First-principles data

rhombohedral ScInO3 in R-3c | SevenNet-l3i5 (machine-learned potential) | volume per atom 13 Å³/atom
Ba2ZrTiO6 in Fm-3m, +2% biaxial strain in the (001) plane, other dimensions held | PBEsol (remark: without LO-TO splitting) | maximum zone-center phonon frequency (no LO-TO splitting) 735 cm-1
trigonal TaMoS2Te2 in P3m1 | LDA | electronic DOS in a window of about ±0.2 eV centered on the Fermi energy 0.625 states/eV per atom
monoclinic Cd2MnZnS4 in Cm | PBE | me* 0.12 m0